Zr substituting for Ta in amorphous Ta$_{50}$Si$_{20}$N$_{30}$, site average by DFT-r2SCAN (remark: not checked against measurements; a learned potential made the glass; sites were chosen for an easy hop of the host's atom) -> binding energy to a neighbouring Ta vacancy (positive if they attract) 0.32 eV, activation energy of the vacancy hop relative to Ta's own (barrier difference less binding) -0.85 eV
P substituting for Ta in amorphous TaB$_2$, site average by DFT-r2SCAN (remark: not checked against measurements; a learned potential made the glass; some hops differ from the host atom's; sites were chosen for an easy hop of the host's atom) -> binding energy to a neighbouring Ta vacancy (positive if they attract) 0.35 eV
K substituting for Ta in amorphous Ru$_{37}$Ta$_{37}$N$_{26}$, site average by PBEsol on r2SCAN geometries (remark: not checked against measurements; a learned potential made the glass; some hops differ from the host atom's; only 2 sites gave a value; sites were chosen for an easy hop of the host's atom) -> binding energy to a neighbouring Ta vacancy (positive if they attract) 0.26 eV
Zn on Ta's site in amorphous TaN, mean over sites by PBEsol on r2SCAN geometries (remark: not checked against measurements; a learned potential made the glass; only 1 site gave a value; sites were chosen for an easy hop of the host's atom) -> binding energy to a neighbouring Ta vacancy (positive if they attract) 0.47 eV